Simulation summary

| Formula | Symmetry | Case | Theory | Remark | Result |
|---|---|---|---|---|---|
| decomposition of adsorbed Co(C2H4)Cl to adsorbed CoCl and adsorbed C2H4 on the Co(0001) surface | - | - | harmonic transition-state theory on r2SCAN+rVV10//rev-vdW-DF2 | the same calculation in rev-vdW-DF2 missed its lab check on barriers | log10 of the forward rate coefficient in s⁻¹ at 200 °C 10.9; log10 of the forward rate coefficient in s⁻¹ at 300 °C 11.2; log10 of the forward rate coefficient in s⁻¹ at 400 °C 11.5; log10 kb (s⁻¹ per site, unit coverages) at 300 °C 11.7 |
| cubic Ir | Fm-3m, No. 225 | self-supporting film (orientation (110), thickness 0.68 nm), thickness: 5 atomic layers, adsorbate: N (ordered, top side only), coverage: 9.5 atoms/nm² | r2SCAN | the adsorbed layer is unstable against desorbing as molecules | z(N) − z(highest film atom) 0.66 Å; smallest N adatom–Ir nearest-neighbour separation 1.99 Å |
| c-In2O3 | - | native oxygen interstitial, charge +1, spin 1/2, about C1 symmetry, nucleus: In with 6 O at 2.08 to 2.21 Å, 3.15 Å from the atom with the most spin | PBEsol on HSE06 geometries | - | ¹¹⁵In nuclear quadrupole coupling constant 156 MHz; local spin population from Voronoi analysis -0.001 electrons |
| gas-phase reaction CH3C(O)NCH2 → CH3CO + CH2N | - | - | a collision-limit estimate on CCSD(T)//PBE0-D3(BJ) with Lindemann falloff | not checked against measurements | common logarithm of an upper bound to k in s⁻¹ at 300 °C, N2 bath gas at 100 Pa -9.0 |
| pristine W(110) | - | reaction Mo(cht)(CO)3 → Mo(cht)(CO)2* + CO* (Mo(cht)(CO)3 = tricarbonyl(cycloheptatriene)molybdenum) at a full inhibitor layer of trimethoxy(propyl)silane (bound by Si(nPr)(OMe)3 → SiC5H13O2* + CH2O* + ½ H2; 2.0 per nm²), 1.48 nm² supercell, gas pressure 10 Pa | transition-state theory on r2SCAN+rVV10 | not checked against measurements; from a constrained structure, not a true saddle; the inhibitors move aside, over an unknown barrier; with estimated vibrations | Arrhenius activation energy of the surface reaction starting from the adsorbed state at 250 °C 0.89 eV; log10 of the pre-exponential factor for the reaction from the adsorbed state in s⁻¹ at 250 °C 9.7; log10 of the surface reaction rate constant relative to the adsorbed state, k in s⁻¹, T = 250 °C 1.1; log10 kr (reverse reaction, kr in s⁻¹) at 250 °C 1.1; log10 of the forward rate per site in s⁻¹ at 250 °C, ignoring the reverse reaction -5.3 |
| oxidative addition RuCl2(CO)2(g) + HCl(g) → RuHCl3(CO)2(g) | - | - | PBE0-D3(BJ)//ωB97X-D3(BJ) | the same calculation in ωB97M-V missed its lab check on transition metals' reaction enthalpies | enthalpy change from reactants to products at 298 K 66.2 kJ mol⁻¹ |
| loss of one N atom from adsorbed NBN to the Rh(111) surface, leaving BN* and N* | - | - | rev-vdW-DF2 | this method missed its lab check | activation energy (Ea) relative to the adsorbed reactant state 1.07 eV |
| an O vacancy with added N near the interface of amorphous Al2O3 on amorphous InGa3Zn2O8 | - | 0.3 Å into the amorphous InGa3Zn2O8 from interface 1 | r2SCAN | one site in one model; includes a wider rearrangement of the stack; a lower structure may be missing; a nearby site is lower; a lower state of another sort isn't counted; not checked against measurements | N binding energy with EF at midgap of a-InGa3Zn2O8 (free-atom reference, positive = bound) 2.67 eV |
| amorphous-phase InGaZnO4 | - | Ga atom (neighbours O at 1.81, 1.81 and 1.84 Å; nearest metal Ga at 2.99 Å; 1.78 Å from the defect) at an O vacancy (charge +1; the missing O was bonded to 2 Ga and 1 Zn; nearest metals Ga at 1.7 Å, Ga at 1.8 Å, Zn at 2.0 Å, In at 3.7 Å and Zn at 3.8 Å) | HSE06 on r2SCAN geometries | a learned potential made the glass; this form is never the stable one in HSE06 | s-channel spin population in the atom's projector augmented-wave sphere 0.040 electrons; p-orbital spin population in the atom's PAW sphere 0.054 electrons; d-projected spin population within the atomic PAW sphere 0.013 electrons |
| gas-phase protolysis Ni(tmeda)Cl2 + HCOOH → Ni(tmeda)(HCOO)Cl + HCl | - | tmeda: tetramethylethylenediamine | PBE0-D3(BJ)//ωB97X-D3(BJ) | the same calculation in ωB97M-V missed its lab check on activation energies; the saddle lies below the separated products | enthalpic barrier at 298 K from infinitely separated reactants along the triplet reaction path 8.3 kJ mol⁻¹ |
| reaction between surface-bound Ta(NH2)I and one hydrogen adatom to give Ta(NH2) and HI, both adsorbed, on the N-terminated (10-11) face of epsilon-phase TaN | - | - | harmonic transition-state theory on r2SCAN+rVV10//rev-vdW-DF2 | the same calculation in rev-vdW-DF2 missed its lab check on barriers; only an estimate, as no saddle converged | lg(kf/s⁻¹) at 200 °C, site-normalised, unit coverages -15.2; lg(kf/s⁻¹) at 300 °C, site-normalised, unit coverages -10.1; lg(kf/s⁻¹) at 400 °C, site-normalised, unit coverages -6.5; log10 kb (s⁻¹ per site, unit coverages) at 300 °C 13.1 |
| gas-phase dissociative electron attachment e⁻ + CH2(SiMe3)2 → (CH3)2SiCH2Si(CH3)3 + CH3⁻ | - | parent molecule: bis(trimethylsilyl)methane | ωB97M-V//ωB97X-D3(BJ) | not checked against measurements | thermochemical threshold at 0 K 3.96 eV |